Compound  System  Functional  Remark  ²⁹Si isotropic hf coupling (A_xx + A_yy + A_zz)/3 [MHz]  Anisotropic ²⁹Si hyperfine constant b (A∥ = a + 2b) [MHz]
Si  Fᵢ–v_Si center, charge 0, spin 1/2, about Cs symmetry, nucleus: Si with 4 Si at 2.35 to 2.36 Å, 3.74 Å from the atom with the most spin, mean of 2 alike  r2SCAN on HSE06 geometries  the isotropic part lacks core polarization  -33.8  -3.79